Computed values

adsorbate-free InN(10-10), reaction NH2N(CH3)2(g) → NH2* + N(CH3)2* (dissociative adsorption; NH2 goes to the In atom and N(CH3)2 to the N atom) at two bonded surface atoms (bare In and bare N), 1.61 nm² surface cell; r²SCAN+rVV10 (remark: a carrier lies partly on the slab's underside); N–In distance for the bond formed in the reaction, in the product 2.23 Å; r(N-N), bond formed, in the product geometry 1.45 Å